At the r²SCAN+rVV10 level, RaPuBr6 (#148) shows a site moments (Pu) of 4.02 μB and a site moments (Br) of -0.04 μB.
According to r²SCAN, AmOF (R-3m) has an energy above hull of 0.0 meV/atom, a cohesive energy of 5.67 eV/atom, a density of 10.46 g/cm³ and a formation energy with spin-orbit coupling of -3.709 eV/atom.
At the r²SCAN+rVV10 shifted to the HSE06 gap level, RbLiAg2Te2 (C2/m) shows a refractive index at long wavelengths of 2.65, an electronic permittivity of 7.04, a refractive index at 589 nm of 3.03, a birefringence at long wavelengths of 0.256, a birefringence at 589 nm of 0.554 and an onset of direct absorption at 1 per μm of 1.54 eV.
At the r²SCAN level, TiNb3Mo (#8) shows a reflectance (450 nm) of 55 %, a reflectance (550 nm) of 57 %, a reflectance (633 nm) of 60 % and a reflectance (650 nm) of 61 %.
According to r²SCAN, Y11Mg9Ni4 (#65) has a volume of 24.5 Å³/atom.
At the r²SCAN level, Zr3InN (#12) shows a plasma frequency of 2.03 eV, a rms Fermi velocity of 2.82 ×10⁵ m/s, a resistivity times mean free path of 36.6 ×10⁻¹⁶ Ω m², a lowest plasma frequency of 1.80 eV, a highest plasma frequency of 2.37 eV and a resistivity times mean free path along best axis of 28.7 ×10⁻¹⁶ Ω m².
According to r²SCAN+rVV10, GaAlS3 (P21/m) has a quadrupole coupling size (Al) of 8.73 MHz and a highest NQR line (Al) of 2.60 MHz.
According to r²SCAN, Sr2(PO4)I (#14) has an energy above hull of 0.0 meV/atom, a cohesive energy of 5.41 eV/atom, a density of 4.13 g/cm³ and a formation energy with spin-orbit coupling of -2.958 eV/atom.